Simulation summary

crystal	symmetry	theory	vibrational free energy (50 K) [meV/atom]	vibrational free energy (100 K) [meV/atom]	vibrational free energy (200 K) [meV/atom]	vibrational free energy (298 K) [meV/atom]	vibrational free energy (600 K) [meV/atom]	vibrational free energy (1000 K) [meV/atom]
Na₃PaF₈	I4/mmm	DFT (r2SCAN)	45	43	29	6	-104	-308
Sr2CuRhO5	Cmc21	DFT (r2SCAN)	55	53	42	22	-77	-264